Crystal, Symmetry, Case, Theory, Remark, Result
hydroxylated wurtzite ZnO(0001) (5.6 bridging OH/nm²), -, "surface Zn atom (bonded to 4 O; 1.3 Å below the adsorbate-free surface's top heavy atom) beside intact adsorbed HCOOH, at a coverage of 0.92/nm²", PBEsol ΔSCF on r2SCAN+rVV10 geometries, "the slab has an unscreened polarization field; the slab's own field lowers the top's lines by roughly 0.2 eV against the substrate's; at best metastable, as a reacted form is lower; a bond of the surface opens", core-level Zn 2p3/2 binding-energy shift (relative to the substrate's own line) 0.63 eV
aqueous 1:1 reaction of [Mo(H2O)6]³⁺ with the SO4²⁻ anion yielding [Mo(SO4)(H2O)5]⁺ plus H2O, -, "ligand, in any protonation state: sulfate", ωB97M-V/C-PCM//B3LYP-D4 with no outer waters, the same calculation in ωB97M-V/SMD missed its lab check, log10 of the binding constant at 25 °C 28.5
rutile O2Sn, P4_2/mnm, "Mn substituting for Sn, 1×10^20 uncharged defects per cm³, each with 3 unpaired electrons", r2SCAN + T-matrix and Boltzmann transport, this method missed its lab check; leaves out scattering by the defect's spin or reorientation, mean phonon-defect scattering rate (1.5 THz) 0.37 ns⁻¹; mean phonon-defect scattering rate (2 THz) 1.3 ns⁻¹; mean phonon-defect scattering rate (3 THz) 12 ns⁻¹; mean phonon-defect scattering rate (4 THz) 36 ns⁻¹; mean phonon-defect scattering rate (6 THz) 63 ns⁻¹; mean phonon-defect scattering rate (8 THz) 78 ns⁻¹
amorphous oxide with a metal composition of In:Ga:Zn = 3:2:1, -, "In atom (bonded to 7 O; 3.96 Å from the defect) at interstitial H (charge +1; as a hydroxyl; nearest metals In at 2.3 Å, In at 2.5 Å, In at 2.6 Å, Zn at 2.7 Å and In at 2.8 Å)", HSE06 on r2SCAN geometries, "such values missed their lab check, which had only other elements; a learned potential made the glass", quadrupole coupling C_Q of ¹¹⁵In 168 MHz
amorphous SiO2 with a surface OH concentration of 4.1 × 10¹⁴ cm⁻², -, "etch step (*O)2Si(OH)2 + HF(g) + HF(g) → (*O)SiF(OH)2 + *OH + HF(g) (HF breaking the Si-O back bond, with a second HF as the proton's relay), initial first coordination shell of one Si: four O neighbors at 1.60, 1.63, 1.64, 1.64 Å, in-plane cell area 1.45 nm²", RPBE//r2SCAN+rVV10, "not checked against measurements; one patch of a glass that a learned potential made; one site of one small amorphous model; the surface is metastable, as it has a lower form", "co-adsorption energy of both molecules before reaction (negative if bound) -0.56 eV; reaction energy (from the separated reactants to the separated products) -0.51 eV; reaction energy (from the separated reactants to the separated products, at the best site found) -0.79 eV; reaction energy (from the separated reactants to the adsorbed products, before desorption) -0.43 eV"
CH3CH2CH2CH3 on Rh(100), -, -, optB88-vdW//rev-vdW-DF2, the same calculation in rev-vdW-DF2 missed its lab check on binding energies, harmonic free energy of adsorption at 10 Pa (200 °C) 0.44 eV; harmonic free energy of adsorption at 10 Pa (300 °C) 0.67 eV; harmonic free energy of adsorption at 10 Pa (400 °C) 0.90 eV
"HfO2 in the tetragonal P42/nmc structure with Y replacing 6.25% of the cations, charge-balanced by vacancies on 1.56% of the O sites", -, "Hf30Y2O63 SQS supercell, one configuration, matched to the polar phase's (001) plane at -3% biaxial strain, own lowest-energy orientation", r2SCAN meta-GGA, the same calculation in r2SCAN+rVV10 missed its lab check, energy relative to the polar Pca21 film 18.4 meV per formula unit
intermediate in the aqueous oxidation of the Si-Ge bond of Si(OH)3-Ge(SiH3)3 (a cluster model of SiGe) by peracetic acid, -, "3 further explicit waters, etchant at 1 mol/L, multistep oxidation; at this point: adduct", ωB97M-V/SMD//B3LYP-D4, -, Si-Ge Wiberg bond order (bond to the leaving group) 0.77; intrinsic atomic orbital charge on the central Si 1.58 e; intrinsic atomic orbital charge on the leaving Ge -0.36 e
fluorinated MgO(111) (13.1 bridging F nm⁻²) with 6.6 HF nm⁻² adsorbed, -, "removal of one surface atom as H2O(g), surface unit cell of 0.92 nm²", RPBE//r2SCAN+rVV10, "not checked against measurements; a rebuilt layer, which a real surface needn't reach; an upper bound", "removal energy (at the easiest site found, with any ligands taken from the surface) 0.68 eV"
BH3 adsorbed on O-precovered Mo(110) with 10.7 O atoms per nm², -, 1.12 nm² surface supercell, optB88-vdW//rev-vdW-DF2, "the same calculation in rev-vdW-DF2 missed its lab check on clean surfaces; the layer rearranges into a higher form than its reference, and a lower one may exist; the layer has a lower arrangement that the search missed", change in adsorption energy from the clean surface (positive if weaker) 0.82 eV
C, Fd-3m, "Au on C's site, net spin 2 μB at charge -1 and 1 μB at charge -2", DD-r2SCAN, such values missed their lab check, emission width at 0 K (electron capture at charge -1) 0.15 eV; emission width at 0 K (hole capture at charge -2) 0.16 eV
In cluster with 4 atoms on Ag(111), -, lowest-energy structure lying parallel to the surface, r2SCAN+rVV10, -, shortest In-In distance within the cluster 3.03 Å; shortest distance to a surface Ag atom 2.80 Å; net Bader charge on the cluster 0.78 e; net Hirshfeld spin moment on the cluster 0.0 μB; adhesion energy against the free cluster frozen in this shape (positive if bound) 5.80 eV
amorphous In-Ga-O with In:Ga = 1:1, -, "O atom (bonded to 1 In and 2 Ga; 1.81 Å from the defect) at an O vacancy (charge 0; the missing O was bonded to 1 In and 2 Ga; nearest metals Ga at 1.4 Å, In at 1.9 Å, Ga at 2.2 Å, In at 3.6 Å and Ga at 3.7 Å)", HSE06 on r2SCAN geometries, such values missed their lab check; a learned potential made the glass, quadrupole coupling C_Q of ¹⁷O 5.16 MHz
S2W, P6_3/mmc, "2H structure, (0001)[1-100] shear strain applied, other strain components free to relax", optB88-vdW, -, true shear stress (at 1.4% shear strain) 0.19 GPa; true shear stress (at 2.4% shear strain) 0.32 GPa; true shear stress (at 3% shear strain) 0.36 GPa; true shear stress (at 3.5% shear strain) 0.42 GPa; true shear stress (at 4.4% shear strain) 0.46 GPa; true shear stress (at 5.2% shear strain) 0.49 GPa
a single Mg adatom at a B step (with a triangular microfacet) of Cu(111), -, -, transition-state theory on PBEsol with r2SCAN+rVV10's prefactor, the same calculation in r2SCAN+rVV10 missed its lab check on barriers, rate per path of hopping along the step's foot (25 °C) 2.8e+09 s⁻¹; rate per path of hopping along the step's foot (100 °C) 1.1e+10 s⁻¹; rate per path of hopping along the step's foot (250 °C) 5.4e+10 s⁻¹; rate per path of hopping along the step's foot (400 °C) 1.3e+11 s⁻¹
the reaction H2* → 2 H* on Si-terminated PtSi(011) (axes b < a < c) precovered with 11.4 F per nm², -, 1.58 nm² cell, rev-vdW-DF2, this method missed its lab check on clean surfaces' barriers; the surface itself rearranges; the layer rearranges into a lower form than its reference; an adsorbed state may be short-lived; the layer has a lower arrangement that the search missed; counts from the reactant's rearranged layer; the search may have missed a lower arrangement of the layer; may include a further rebuilding of the surface; the layer is metastable, activation barrier from the adsorbed reactant 1.40 eV
NbSi2, P6_222, "unsupported Ø 0.87 nm nanowire with [0001] axial orientation, made, 27 atoms/cell, cell formula Nb9Si18", RPBE on rescaled r2SCAN geometries, not checked against measurements; partly reconstructed from the ideal cut, excess energy over the bulk crystal (0 K) 0.811 eV/atom; excess energy per nominal surface area (0 K) 1.91 J/m²
bare In0.5Ga0.5As(110), -, "etch step (*As)2(*AsBr)InBr → the surface without it + InBr(g) (InBr leaving; once the site has reacted with 1 Br2), 1.46 nm² cell", r2SCAN+rVV10, the alloy is an ordered stand-in, zero-point correction to the reaction energy (to the separated products) -0.05 eV
homogeneous gas-phase silylation step BBr3 + SiH2Cl2 → BBr2SiHCl2 + HBr, -, -, PW6B95-D3(BJ)//ωB97X-D3(BJ), not checked against measurements, "activation enthalpy at 298 K (from separated reactants, singlet path) 141.8 kJ/mol"
GaP, P6_3mc, "WZ, [0001] tension, other σ_ij = 0", r2SCAN meta-GGA, -, true tensile stress (at 15% tensile strain) 16.4 GPa; true tensile stress (at 16.2% tensile strain) 16.2 GPa; true tensile stress (at 17.5% tensile strain) 15.8 GPa
chlorine transfer to the surface (AlCl3* → AlCl2* + Cl*) on Al-terminated Al3Ti(110) with an initial Al adatom density of 17.1 nm⁻², -, 1.4 nm² surface supercell, harmonic transition-state theory on optB88-vdW//rev-vdW-DF2, "the same calculation in rev-vdW-DF2 missed its lab check on clean surfaces' barriers; may be too fast, as any rise to the separated fragments isn't counted", log10 of the reaction probability per collision from the gas (300 °C) 0.0
monoclinic O2Zr, P2_1/c, "Ni substituting for Zr, overall spin moment 1 μB when the defect charge is +1, 2 μB when it is 0", HISS, the same atoms are lower as another defect; a lower electronic state was found; such values missed their lab check, vertical emission energy if radiative (electron capture at charge +1) 3.92 eV
"bare NiSi(010), in the setting Pnma, whose b is the shortest axis", -, "N atom (in C8H24N4Ta; bonded to 2 C and Ta; one of 2 alike) of reacted Ta(NMe2)5 (split into C8H24N4Ta (on Ni and Si) and C2H6N (on Ni and Si)), coverage 0.44 per nm²", r2SCAN ΔSCF on r2SCAN+rVV10 geometries, "not checked against measurements; the thin slab distorts; the surface is metastable, as it has a lower form; other products may be lower; a charge-transfer final state, so the main line may lie higher", "core-level N 1s binding-energy shift (relative to N bonded to 2 C and Ta in gaseous Ta(NMe2)5, a mean over 5 such atoms, after adding the adsorbate-free surface's work function) 0.36 eV; final-state (screening) part of the N 1s shift (relative to N bonded to 2 C and Ta in gaseous Ta(NMe2)5, a mean over 5 such atoms, after adding the adsorbate-free surface's work function) -1.68 eV"
pristine AlN(10-10), -, "ordered monolayer of the phosphonic acid C12H24F3O3P (R-PO(OH)2 → RPO3H* + H*, R = 12,12,12-trifluorododecyl, H* on a surface anion), 2-molecule cell, 4.32 molecules/nm²", BEEF-vdW on rev-vdW-DF2 geometries, "this kind of calculation missed its lab check; such changes were mostly too negative; protons moved, so the layer isn't quite the equation's product; the molecules pull a cation off the surface, and may etch it", "change in work function on coating (the step in the vacuum level, with no band bending) 0.77 eV"